DFT results

TiZr₂S₅Se (No. 8), -2.25% (001) biaxial strain by r²SCAN+rVV10 → median energy of optical transitions 3.078 eV, total energy per atom referenced to zero strain 6.641 meV per atom, average of the two in-plane principal stresses (tension taken as positive) -2.175 GPa
ZnSiP2 (Pna21) by TASK → median energy of optical transitions 5.487 eV
SiCl4 (C2/c) by HSE06+BSE → median energy of optical transitions 9.977 eV
Ni2In-type CaH₂ (No. 194), relaxed from P63/mmc by DFT-r2SCAN → median energy of optical transitions 5.768 eV
InB₃N₂P₂ (No. 25), +1.5% (010) biaxial strain by mBJ → median energy of optical transitions 2.672 eV
CsCuC2 (P4/mmm) by HSE06+BSE → median energy of optical transitions 4.152 eV
chalcopyrite MgSiAs₂ (No. 122), shear strain of +0.75% between the [100] and [001] directions by DFT-PBEsol → median energy of optical transitions 3.859 eV, total energy per atom referenced to zero strain 0.168 meV per atom, shear stress 0.307 GPa
wolframite-type MgMoO4 (P2/c) by rMGGAC → median energy of optical transitions 6.318 eV